* Cu2 Ga1 Ni5 in I4/mmm: r²SCAN optical dielectric constant (real part, 633 nm) -13, Im(ε) at 633 nm 21
* K2 O2 Se2 U1 in C2/m: HSE calculated bandgap energy 2.24 eV
* NiPt5Se12 in C2/m: r2SCAN+rVV10 incompressibility 45 GPa
* MgHfZn2 in P4/mmm: r²SCAN incompressibility 94 GPa
* Ag2 Cd1 S2 Se2 Sn1 in C2: r2SCAN+rVV10 C11 70.5 GPa, C12 49.0 GPa, C13 45.0 GPa, C22 61.7 GPa, C23 51.4 GPa, C33 71.4 GPa
* Al1 Bi2 Y5 in Pnma: r2SCAN+rVV10 net magnetization 0.099 T, spin polarisation at the Fermi level 28 %
* Au1 I5 Np1 in C2/c: r2SCAN+rVV10 band center ε_5p − E_VBM of occupied I states -1.86 eV
* O1 Po1 Tl4 in P2_1/m: r2SCAN+rVV10 Bader volume averaged over Tl sites 31.7 Å³, Bader volume averaged over Po sites 43.0 Å³, Bader volume averaged over O sites 14.9 Å³